1. Cs2AuGaCl6 [Fm-3m, No. 225]: GGA-PBEsol cell volume per atom 26.0 Å³/atom